1. ScZnRhO₄ (Imma, orthorhombic): DFT-r2SCAN volume 11.3 A^3/atom